First-principles data

Compound	Theory	Work of separation W_sep [J m⁻²]	Shortest distance across the interface [Å]	Interface dipole potential step ΔV [eV]
film of zinc-blende ZnTe(111)B on trigonal CaCd2As2(0001)	r²SCAN+rVV10	0.89	2.35	0.49
film of rhombohedral Ba2NF(10-14) on orthorhombic Ag2SO4(011)	r²SCAN+rVV10	1.46	2.05	-3.34